Calculations on a sheet of Ti2VSn2S10 [C2/m, No. 12] (2L) with LDA yield a N(E) within ~0.2 eV of EF of 0.342 states/eV per atom, a DOS spin polarization near EF of 79.00 % and a highest spin moment of any atom of 0.939 μ_B.
With HSE, we obtain for Co4Al5Si [C2/m, No. 12] (remark: doubtful: it includes the strain energy of another functional's geometry) an E_form of -0.28 eV per atom.
Calculations on a neutral missing tellurium atom (V_Te) (site 5 of 8) in MgCd5Hg2Te8 [Pm, No. 6] (32-atom supercell) with HSE yield a N(E) within ~0.4 eV of EF of 0.091 states/eV per atom.
With HSE, we obtain for the (100) HgZn4Te5 surface [Imm2, No. 44] (6.5 Å slab) a VBM depth below vacuum of 5.67 eV.
With r²SCAN+D3(BJ)-ATM, we obtain for neutral antisite zirconium on the zinc sublattice (Zr_Zn) (site 1 of 2) in HfZr12Zn3 [P4/mmm, No. 123] (32-atom supercell) a N(E) within ~0.4 eV of EF of 1.064 states/eV per atom.
With GGA-PBEsol, we obtain for LaPdBi2 [P4/nmm, No. 129] a N(E) within ~0.2 eV of EF of 0.638 states/eV per atom.
With r²SCAN, we obtain for InGaAl8N10 [P4/m] a harmonic mean of the directional hole effective masses of 1.581 m₀ and a ΔH_mix relative to GaAl4N5 (I4/m) and InAl4N5 (I4/m) of 11.54 meV per atom.
Calculations on KHgSe [C2/m, No. 12] with rSCAN (remark: doubtful: it includes the strain energy of another functional's geometry) yield an E_form of -0.79 eV per atom.
Calculations on CsRbSnBr6 [F-43m, No. 216] with LDA yield a Voigt–Reuss–Hill shear modulus of 9.70 GPa, an aggregate Young's modulus Y (VRH) of 24.95 GPa, a maximum phonon frequency at Γ (simulation cell) of 206.0 cm-1, a Poisson's ratio (Voigt–Reuss–Hill average) of 0.286, a longitudinal sound speed in the polycrystalline material of 2.612 km s⁻¹ and a speed of sound (shear waves, polycrystal) of 1.430 km s⁻¹.
Calculations on NbMoAl6 [C2/m, No. 12] with HSE yield a total magnetic moment per atom of 0.09 Bohr magnetons per atom.
Calculations on the (010) VHf2NbC4 surface [C2/m, No. 12] (7.9 Å slab) with optB88-vdW yield a N(E) within ~0.2 eV of EF of 0.296 states/eV per atom.
Calculations on a (110) film of ZnAl3 (about 8 Å thick ({100} on the underlying cubic axes), with In for the outermost Al) with rev-vdW-DF2 yield a workfunction of 3.96 eV.
Calculations on CoIrSb2O8 [P-1, No. 2] with PET-OMat-S (machine-learned potential) yield a bulk modulus B of 93 GPa.
Calculations on neutral interstitial lanthanum (La_i) in La2Pt3Zn4In [P-4m2, No. 115] (30-atom supercell) with r²SCAN yield a N(E) within ~0.4 eV of EF of 0.527 states/eV per atom.
With GGA-PBEsol, we obtain for molybdenum at the scandium position (Mo_Sc) (next to 3 C) in Sc8C3O [R-3m, No. 166] (on 1 of 16 sublattice sites) a N(E) within ~0.4 eV of EF of 0.698 states/eV per atom.
With optB86b-vdW, we obtain for a sheet of ZrSeTe [P21/m] (2 layers) a N(E) within ~0.2 eV of EF of 0.159 states/eV per atom.
Calculations on Se substituting for O (site 7 of 8) in SrZrP2O8 [P-1] (1 in 32) with HSE yield a substitution energy of 4.45 eV.
With r²SCAN, we obtain for the (100) InGa3Al2As6 surface [C2, No. 5] (18.2 Å slab) a VBM depth below vacuum of 5.31 eV.
Calculations on LiNbFeSn [F-43m] with GGA-PBEsol yield an elastic stiffness constant C44 of 83.64 GPa, a Poisson's ratio (Voigt–Reuss–Hill average) of 0.280, a longitudinal sound speed in the polycrystalline material of 5.722 km s⁻¹, a speed of sound (shear waves, polycrystal) of 3.162 km s⁻¹ and a Debye temperature (elastic) of 434.4 K.
Calculations on neutral antisite palladium on the silver sublattice (Pd_Ag) in Pt5PdAg2 [C2/m, No. 12] (32-atom cell, μi = μi(pure element)) with MACE-MPA-0 (machine-learned potential) yield a formation energy of -0.08 eV.
Calculations on a neutral missing copper atom (V_Cu) in TbCuSi [P6_3/mmc, No. 194] (24-atom supercell) with r²SCAN yield a N(E) within ~0.4 eV of EF of 0.535 states/eV per atom, a DOS spin polarization near EF of -24.42 %, a net μ_spin per cell of 48.46 μ_B and a highest spin moment of any atom of 5.873 μ_B.
With HSE, we obtain for a (001) film of TiIn (about 10 Å thick ({10-10} on the underlying hexagonal axes), with Au for the outermost In) a computed band-gap energy of 0.00 eV.
With SCAN+rVV10, we obtain for neutral interstitial hafnium (Hf_i) in Hf5Co2Au [I4/mcm, No. 140] (32-atom cell, μi = μi(pure element)) (remark: doubtful: it includes the strain energy of another functional's geometry) a formation energy of 1.78 eV.
With LDA, we obtain for SnCdSSe [Pmmn, No. 59] a computed band-gap energy of 0.00 eV.
With r²SCAN+SOC, we obtain for Sc4RuRh2Sn [R-3m, No. 166] a N(E) within ~0.4 eV of EF of 0.462 states/eV per atom.
Calculations on CrIr2Rh [Ama2, No. 40] with LDA yield a total magnetic moment per atom of 0.06 Bohr magnetons per atom.
Calculations on the (101) Zr5Te4 surface [I4/m, No. 87] (14.3 Å slab) with r²SCAN yield a surface energy σ of 1.22 J/m².
With SevenNet-l3i5 (machine-learned potential), we obtain for Ge3Si11 [Cm, No. 8] a Voigt–Reuss–Hill shear modulus of 44.34 GPa, an aggregate Young's modulus Y (VRH) of 113.5 GPa, a Poisson's ratio (Voigt–Reuss–Hill average) of 0.280 and a Vickers hardness (empirical model) of 6.695 GPa.
With PBEsol+SOC, we obtain for the (110) GdP surface [Fm-3m, No. 225] (10.0 Å slab) a total magnetic moment per atom of 3.47 Bohr magnetons per atom.
Calculations on the (10-10) Ca2Ag6Zn surface [P-3m1, No. 164] (10.1 Å slab) with r²SCAN (remark: doubtful) yield a N(E) within ~0.2 eV of EF of 0.392 states/eV per atom.
With r²SCAN, we obtain for silver at the silicon position (Ag_Si) in chalcopyrite CdSiAs2 (on 1 of 8 sublattice sites) an a of 5.897 Å, a unit-cell edge length c of 11.17 Å, a mean dopant–neighbour distance over the 4 closest atoms of 2.525 Å and a relative change in mean atomic volume of 1.400 %.
Calculations on the (100) In2GaAsSb2 surface [I-4m2, No. 119] (4.4 Å slab) with HISS+SOC yield a computed band-gap energy of 1.57 eV.